Computed values

PET-OMAD-S (machine-learned potential) run on trigonal TaZrC (P3m1, No. 156) finished: min. optical phonon freq. at Γ (imag. as negative) = 151.5 1/cm
r2SCAN run on tetragonal HfPtGe2 (P4/nmm, No. 129) finished: min. optical phonon freq. at Γ (imag. as negative) = 64.95 1/cm
r2SCAN run on tetragonal silver lanthanum molybdate (I-4, No. 82), biaxially strained by +3% in the (001) plane finished: min. optical phonon freq. at Γ (imag. as negative) = 65.27 1/cm, mean clamped-ion dielectric constant = 4.331, long-wavelength index of refraction (isotropic average) = 2.081, linear birefringence (e-ray index minus o-ray index) = -0.026
HSE06 run on hexagonal Sc2N (P63mc, No. 186), biaxially strained by +2.4% in the (11-20) plane finished: min. optical phonon freq. at Γ (imag. as negative) = 55.30 1/cm
PBEsol run on Ruddlesden-Popper Sr3Fe2O6, shear strain of +3% between the [001] and [110] directions (remark: not the ground state) finished: min. optical phonon freq. at Γ (imag. as negative) = 87.86 1/cm
PET-OMat-S (machine-learned potential) run on orthorhombic Mn5Sn (Cmmm, No. 65), same cell size and shape as Mn5Ge finished: min. optical phonon freq. at Γ (imag. as negative) = 173.2 1/cm
SevenNet-l3i5 (machine-learned potential) run on trigonal cerium oxytelluride (P-3m1, No. 164) finished: min. optical phonon freq. at Γ (imag. as negative) = 84.13 1/cm
PBEsol run on rhombohedral Na2TaBiO6 (R3, No. 146), under 8 GPa (remark: doubtful: the cell may not be fully relaxed) finished: min. optical phonon freq. at Γ (imag. as negative) = 47.69 1/cm
optPBE-vdW run on rhombohedral Cu2TeBr6 (R-3, No. 148) finished: min. optical phonon freq. at Γ (imag. as negative) = 42.96 1/cm
PBEsol run on orthorhombic In5AlP6 (Pmm2, No. 25) finished: min. optical phonon freq. at Γ (imag. as negative) = 49.10 1/cm
PET-MAD-S 1.6 (machine-learned potential) run on Heusler TaNi2Al, (001) plane strained biaxially by +1%, remaining dimensions unchanged finished: min. optical phonon freq. at Γ (imag. as negative) = 111.3 1/cm
PBEsol run on trigonal zinc selenide (P3m1, No. 156) finished: min. optical phonon freq. at Γ (imag. as negative) = 25.27 1/cm
PET-OMat-S (machine-learned potential) run on tetragonal MoNi2Zn (P4/mmm, No. 123) finished: min. optical phonon freq. at Γ (imag. as negative) = 138.7 1/cm
PBEsol run on wurtzite CdSe (P63mc) finished: min. optical phonon freq. at Γ (imag. as negative) = 33.00 1/cm, lattice thermal conductivity (κxx + κyy + κzz)/3 at 300 K = 7.735 W/m-K, κL perpendicular to c at 300 K = 7.368 W/m-K, average κL at 300 K (isotopically pure) = 7.939 W/m-K; vs experiment: thermal conductivity = 9 W/(m K) (300 K, approximate), thermal conductivity = 6.2 W/(m K) (hexagonal, point group 6mm, single crystal, in the basal plane, 293 K)
PBEsol run on tetragonal Rh4Ni (I4/m, No. 87) finished: min. optical phonon freq. at Γ (imag. as negative) = 162.9 1/cm
LDA run on monoclinic Al2BiSbTe4 (P2/m, No. 10) finished: min. optical phonon freq. at Γ (imag. as negative) = 22.58 1/cm